Q: What does r2SCAN+rVV10 give for monoclinic V13S27 (P2_1)?
A: The E_exf per unit area is 18.5 meV/Å².